Mg2Cd2Te3Se (C2), (11-1) surface, ending in CdTe over Te, from the bulk band edges; DFT-HSE06; VBM depth below vacuum 6.33 eV
aluminum tantalate (Pbcn), aluminum vacancy (V_{Al}), in the growth that favours it most; r²SCAN with HSE06 band edges; formation energy at the VBM for charge state +3 3.11 eV; formation energy at the VBM for charge state +2 4.31 eV; formation energy at the VBM for charge state +1 4.90 eV; formation energy at the VBM for charge state 0 5.68 eV; formation energy at the VBM for charge state -3 9.10 eV
C (Fd-3m), Pd on C's site; r²SCAN with HSE06 band edges; emission FWHM at room temperature for electron capture in charge state +1 0.41 eV
okayamalite (B2Ca2O7Si), lithium incorporated on the calcium sublattice (Li_{Ca}); DFT-HSE06 (remark: further charges may be stable); (0/-) defect level above the top of the valence band 1.17 eV; (0/-) defect level below the bottom of the conduction band 6.55 eV
BiZnO3 (R3), Cl on O's site, site 9b at 0.01 0.31 0.88, in equilibrium with the phases into which the crystal would decompose; r²SCAN with HSE06 band edges (remark: further charges may be stable); formation energy at the VBM for charge state +1 1.60 eV; formation energy at the VBM for charge state -1 3.53 eV
copper aluminum disulfide (P-4m2), copper vacancy (V_{Cu}), in the growth that favours it most; r²SCAN with HSE06 band edges; formation energy ΔEf with the Fermi level at the center of the bandgap -0.53 eV
P6Sb4Se18 (P21/c), antimony vacancy (V_{Sb}), site 4e at 0.39 0.21 0.64; DFT-HSE06; (-/3-) defect level above the top of the valence band 0.95 eV; (-/3-) defect level below the bottom of the conduction band 1.11 eV
(10-11)-oriented In2Pt3 surface (P63/mmc), PtIn termination above In2Pt3; DFT-r2SCAN; surface formation energy 1.27 J/m2